First-principles data

Bi2 Ca1 O6 Rh1(001) surface (P21/c), O termination above O and CaRh by r2SCAN meta-GGA -> vacuum work function 4.44 eV
Co4 Ge6 Mn1(101) surface (I-42m), Co termination above Ge by r2SCAN meta-GGA -> vacuum work function 4.25 eV
B7 Mn1 Tb3(010) surface (Cmcm), 2 B termination above 2 Tb by r2SCAN meta-GGA -> vacuum work function 3.54 eV
Mo2 Si1(110) surface (I4/mcm), a half-occupied layer of Mo termination above 2 Si by r2SCAN meta-GGA -> vacuum work function 4.47 eV